Calculated properties

formula; space group; case; method; remark; result; measured
YScInN3; I4mm; +2% biaxial strain in the (100) plane, other dimensions held; PET-OMAD-S (machine-learned potential); -; lowest zone-center optical phonon frequency (negative if imaginary) 80.15 cm-1; -
TiZrTe4; P2/m; +2.4% uniaxial strain parallel to [010]; rev-vdW-DF2; -; V/N 28 A^3/atom; -
Mg3ZnO4; P4/mmm; -2.4% uniaxial strain parallel to [001]; HSE06@PBE; -; calculated smallest valence-to-conduction band gap at the same k-point 5.095 eV; -
Ba4Hf2ZrTiO12; I4mm; -1.5% uniaxial strain along [100]; r2SCAN meta-GGA; -; calculated smallest valence-to-conduction band gap at the same k-point 3.225 eV; -
Al3InN4; I4/mmm; at the lattice parameters of Sc3InN4; DFT (PBEsol); -; hole conductivity effective mass (directional harmonic mean) 0.481 m0; -
Au2HgSnSe4; I-42m; -; vdW-DF-C09; -; enthalpy of formation 0.0 eV/atom; -
Co3Fe; Pm-3m; -; DFT (PBEsol); -; lowest zone-center optical phonon frequency (negative if imaginary) 202.5 cm-1; -
Hf5N5O2; C2/m; ε_biax = -1.6% in the (001) plane; PET-OMat-S (machine-learned potential); -; V/N 11 A^3/atom; -
Al2TaNbO8; Pnc2; +0.75% biaxial strain in the (100) plane; HSE06@PBE; -; calculated smallest valence-to-conduction band gap at the same k-point 5.016 eV; -
YSc2Al2N5; R-3m; -; MACE-MPA-0 (machine-learned potential); -; enthalpy of formation -1.5 eV/atom; -
2H-gallium(III) arsenide; -; +2.4% uniaxial strain parallel to [11-20]; HSE06 hybrid DFT; -; calculated Eg 0.8 eV; unstrained GaAs (F-43m): band gap 1.42 eV (300 K, bulk)
SnSi4C5; P3m1; shear strain of +2.25% between the [1-100] and [11-20] directions; GFN1-xTB (tight binding); doubtful; me* 0.58 m0; -
Hf2N2O; Cc; -; MACE-MPA-0 (machine-learned potential); -; V/N 13 A^3/atom; -
In8Te2Se5S; -; nanosheet, uniaxial ΔL/L0 = -3% along the in-plane direction orthogonal to a shortest lattice vector; DFT (PBEsol); -; me* 0.18 m0; -
ZrTi3O8; P-4m2; -1.5% uniaxial strain parallel to [001]; DFT (PBE); -; "elastic strain energy 1.082 meV/atom; uniaxial stress σ (positive in tension) -1.803 GPa"; -
Ni2CrO5; Cmcm; -; r2SCAN meta-GGA; -; largest local magnetic moment (spin contribution) 2.180 Bohr magnetons; -